Computed values

According to r2SCAN meta-GGA, C on O's site next to Ge on Zr's site in monoclinic ZrO2 (P21/c) (charge +2, on the O site with 3 Zr at 2.05 to 2.16 Å) has a net atomic charge from Bader analysis for one Zr atom 3.3 Å from the center of the defect of 2.67 e, a net atomic charge from Bader analysis for one O atom 3.4 Å from the center of the defect of -1.36 e, a net atomic charge from Bader analysis for one Zr atom 3.4 Å from the center of the defect of 2.59 e, a net atomic charge from Bader analysis for one O atom 3.6 Å from the center of the defect of -1.30 e, a ⟨q_Bader⟩ over 2 O atoms at 3.8 Å from the defect centre of -1.35 e and a net atomic charge from Bader analysis for one O atom 3.9 Å from the center of the defect of -1.30 e.